Calculated properties

* TiAl [P4/mmm, tetragonal], L1_0 structure under [110] compression, free to relax in all other stress components: r²SCAN (remark: past the first instability in r2SCAN) stiffness of the softest long-wavelength acoustic wave (at 14% compressive strain) -5.5 GPa, stiffness of the softest long-wavelength acoustic wave (at 16% compressive strain) -16.3 GPa, stiffness of the softest long-wavelength acoustic wave (at 18% compressive strain) -27.5 GPa, stiffness of the softest long-wavelength acoustic wave (at 20% compressive strain) -42.9 GPa, stiffness of the softest long-wavelength acoustic wave (at 30% compressive strain) -188.2 GPa
* TaN [P-62m], ε-phase structure, in tension along [0001], other stresses relaxed: r²SCAN stiffness of the softest long-wavelength acoustic wave (at 17.5% tensile strain) 65.3 GPa
* Pt [Fm-3m, cubic], under [100] uniaxial tensile stress: r²SCAN (remark: a lower, probably false magnetic state was set aside; past the first instability in r2SCAN) stiffness of the softest long-wavelength acoustic wave (at 7.5% tensile strain) -9.0 GPa, stiffness of the softest long-wavelength acoustic wave (at 10% tensile strain) -20.0 GPa, stiffness of the softest long-wavelength acoustic wave (at 15% tensile strain) -48.3 GPa, stiffness of the softest long-wavelength acoustic wave (at 25% tensile strain) -81.8 GPa
* InAs [F-43m, cubic], uniaxial deformation normal to the (111) planes, Poisson effect suppressed: r²SCAN stiffness of the softest long-wavelength acoustic wave (at 15% tensile strain) 7.4 GPa
* Ru2Al3 [I4/mmm, tetragonal], Os2Al3-type, (001)[010] shear, other stress components relaxed: r²SCAN stiffness of the softest long-wavelength acoustic wave (at 17.5% shear strain) 29.0 GPa
* AlAs [F-43m, cubic], uniaxial deformation normal to the (110) planes, Poisson effect suppressed: r²SCAN stiffness of the softest long-wavelength acoustic wave (at 21% tensile strain) 13.9 GPa
* NaCl [Fm-3m, cubic], under [100] uniaxial tensile stress: r²SCAN stiffness of the softest long-wavelength acoustic wave (at 9.4% tensile strain) 8.4 GPa, stiffness of the softest long-wavelength acoustic wave (at 10% tensile strain) 7.5 GPa
* GaSb [F-43m, cubic], under (111)[11-2] shear, all other stress components relaxed: r²SCAN stiffness of the softest long-wavelength acoustic wave (at 24.5% shear strain) 4.6 GPa
* LiF [Fm-3m, cubic], under [100] uniaxial tensile stress: r²SCAN stiffness of the softest long-wavelength acoustic wave (at 5% tensile strain) 33.6 GPa, stiffness of the softest long-wavelength acoustic wave (at 7.5% tensile strain) 27.1 GPa
* Zr [P63/mmc], in shear on (10-10) along [-12-10], other stresses relaxed: r²SCAN stiffness of the softest long-wavelength acoustic wave (at 7.9% shear strain) 15.8 GPa